Computed values

According to r²SCAN, Nb2SrKO6F [Immm] has a vibrational free energy (50 K) of 59 meV/atom, a vibrational free energy (100 K) of 57 meV/atom, a vibrational free energy (200 K) of 45 meV/atom, a vibrational free energy (298 K) of 25 meV/atom, a vibrational free energy (600 K) of -74 meV/atom and a vibrational free energy (1000 K) of -261 meV/atom.
According to r²SCAN+U, Ca2HfMoO6 [P21/c] has a vibrational free energy (50 K) of 61 meV/atom, a vibrational free energy (100 K) of 60 meV/atom, a vibrational free energy (200 K) of 51 meV/atom, a vibrational free energy (298 K) of 34 meV/atom, a vibrational free energy (600 K) of -55 meV/atom and a vibrational free energy (1000 K) of -230 meV/atom.
According to r²SCAN, HoRbO2 [R-3m] has a vibrational free energy (50 K) of 44 meV/atom, a vibrational free energy (100 K) of 41 meV/atom, a vibrational free energy (200 K) of 26 meV/atom, a vibrational free energy (298 K) of 1 meV/atom, a vibrational free energy (600 K) of -114 meV/atom and a vibrational free energy (1000 K) of -325 meV/atom.
According to r²SCAN, ordered ZnSn0.5Ge0.5N2 [I-4] has a vibrational free energy (50 K) of 72 meV/atom, a vibrational free energy (100 K) of 70 meV/atom, a vibrational free energy (200 K) of 61 meV/atom, a vibrational free energy (298 K) of 46 meV/atom, a vibrational free energy (600 K) of -37 meV/atom and a vibrational free energy (1000 K) of -202 meV/atom.
According to r²SCAN, Na3Gd(BO3)2 [P21/c] has a vibrational free energy (50 K) of 81 meV/atom, a vibrational free energy (100 K) of 80 meV/atom, a vibrational free energy (200 K) of 70 meV/atom, a vibrational free energy (298 K) of 52 meV/atom, a vibrational free energy (600 K) of -35 meV/atom and a vibrational free energy (1000 K) of -203 meV/atom.
According to r²SCAN+rVV10, CuRb2Cl4 [Cmce] has a vibrational free energy (50 K) of 23 meV/atom, a vibrational free energy (100 K) of 17 meV/atom, a vibrational free energy (200 K) of -9 meV/atom, a vibrational free energy (298 K) of -47 meV/atom, a vibrational free energy (600 K) of -205 meV/atom and a vibrational free energy (1000 K) of -475 meV/atom.